Calculated properties

formula, symmetry, system, theory, remark, result
β-Ga2O3, "C2/m, monoclinic", complex formed by a calcium atom occupying a gallium lattice site and a tin atom occupying a gallium lattice site, hybrid DFT (HSE06), -, (1+/0) defect level above the top of the valence band 0.47 eV; (1+/0) defect level below the bottom of the conduction band 3.72 eV
trigonal ScAlTeO6, "P-31c, trigonal", antisite tellurium on the aluminum sublattice, r²SCAN with HSE06 band edges, further charges may be stable, (3+/1+) defect level above the top of the valence band 2.78 eV; (3+/1+) defect level below the bottom of the conduction band 2.51 eV